Computed values

When RbKPdS2 (Imm2, No. 44) is calculated with r2SCAN+rVV10, the splitting of the top two valence bands is 0.46 eV.

We ran r2SCAN meta-GGA on BaIr2In8 (C2/m, No. 12) and found that its average QTAIM atomic volume of Ba is 28.0 Å3, its average QTAIM atomic volume of Ir is 25.4 Å3 and its average QTAIM atomic volume of In is 24.8 Å3.

We ran r2SCAN+rVV10 on LiMgBr3 (C2/m, No. 12) and found that its hole eff. mass (6° from [101]) is 1.1 mₑ, its hole eff. mass (6° from [10−1]) is 1.8 mₑ and its hole mass along the b-axis is 4.0 mₑ.

When Fe3Ni2Pt2 (C2/m, No. 12) is calculated with r2SCAN meta-GGA, the logarithmic derivative of the magnetic moment with respect to volume is 0.48 and the bulk modulus (K) is 205 GPa.

We ran r2SCAN meta-GGA on Ca6Sn2NF (Fm-3m) and found that its hull distance is 0.0 meV atom⁻¹, its cohesive energy is 3.91 eV per atom, its ρ_calc is 3.63 g/cm³ and its formation energy E_f calculated with spin–orbit coupling (SOC) is -1.442 eV per atom.

We ran r2SCAN+rVV10 on MnPd2O6 (P-31m, No. 162) and found that its elastic stiffness constant C11 is 352 GPa, its elastic stiffness constant C12 is 89.0 GPa, its elastic stiffness constant C13 is 28.3 GPa, its elastic stiffness constant C33 is 47.5 GPa, its elastic stiffness constant C44 is 17.6 GPa and its elastic stiffness constant C15 is 12.4 GPa.

When PrY3S6 (P21/m) is calculated with r2SCAN meta-GGA, the splitting of the top two valence bands is 0.34 eV.

We ran r2SCAN meta-GGA on Na2ZnSnO4 (P2/m, No. 10) and found that its average Bader charge of Na is 0.87 e, its average Bader charge of Zn is 1.31 e, its average Bader charge of Sn is 2.46 e and its average Bader charge of O is -1.38 e.